* α-cristobalite SiO2(101) with 4.9 single silanols per nm², band of the O-H stretch of OH bonded to Si (3 modes per cell) at the reacting site before the step O-H* + Si(nPr)(OMe)3 → O-Si(nPr)(OMe)2* + MeOH, 1.6 nm² cell: r²SCAN+rVV10 mean length of the bonds involved in the stretch 0.964 Å, k_∥ (Cartesian, interatomic, along the bond) 48.9 eV/Å²
* clean Si(111)-2×2 with adatoms, band of the antisymmetric Si-H stretch of SiH3 bonded to Si (one mode per cell) at the reacting site after the step Si2H6(g) → Si2H5* + H* (at an adatom and the nearest rest atom (bare Si and bare Si)), 1.5 nm² cell: rev-vdW-DF2 (remark: the product may have lower forms) mean length of the bonds involved in the stretch 1.497 Å